Calculated properties

vaterite calcium carbonate (Ama2 model), +2% (001) biaxial strain by PET-OMat-S (machine-learned potential) => strain energy 2.655 meV per atom, mean in-plane normal stress in the tension-positive convention 1.669 GPa
Ni₅Co₂ (space group Immm), +2% [100] uniaxial strain, lateral dimensions fixed by MEAM (force field) => strain energy 4.279 meV per atom, uniaxial stress σ (positive in tension) 6.055 GPa
AgCuAl (space group P3m1), +6.75% shear strain between [1-100] and [11-20] by EAM (force field) => strain energy 9.173 meV per atom, τ_shear 2.745 GPa
PtCoFe₂ (space group Amm2), under uniaxial strain of +1.5% in the [001] direction by EAM (force field) => strain energy 0.341 meV per atom, uniaxial stress σ (positive in tension) 0.656 GPa
rock-salt SiC (space group Fm-3m), +3.6% uniaxial strain along [111], other dimensions held by DFT (PBE) (remark: doubtful) => strain energy 21.12 meV per atom
VTa₂Si₆ (space group C222), biaxially strained by +3% in the (001) plane, cell otherwise fixed by SevenNet-l3i5 (machine-learned potential) => strain energy 28.23 meV per atom, mean in-plane normal stress in the tension-positive convention 9.769 GPa
FeHfGe (space group P6̄2m), -3% (101̄0) biaxial strain by DFT (PBEsol) (remark: doubtful) => strain energy 27.59 meV per atom
rutile-type zirconium dioxide, biaxially strained by +3.6% in the (001) plane, cell otherwise fixed by DFT (PBEsol) => strain energy 39.22 meV per atom, mean in-plane normal stress in the tension-positive convention 12.89 GPa
1T-hafnium diselenide, +3% shear, axes [112̄0] and [0001] by PBE+D3(BJ) => strain energy 0.969 meV per atom, τ_shear 0.435 GPa
tetragonal PTO (space group P4mm), -1% (001) biaxial strain by DFT (PBE) => strain energy 1.444 meV per atom, mean in-plane normal stress in the tension-positive convention -1.662 GPa
ordered Ba₀.₂₅Ca₀.₇₅O (space group C2/m), -2.25% (010) biaxial strain by DFT (PBEsol) => strain energy 9.650 meV per atom, mean in-plane normal stress in the tension-positive convention -4.493 GPa
berlinite (aluminium phosphate), -2.4% (112̄0) biaxial strain by DFT (PBE) => strain energy 4.222 meV per atom, mean in-plane normal stress in the tension-positive convention -1.986 GPa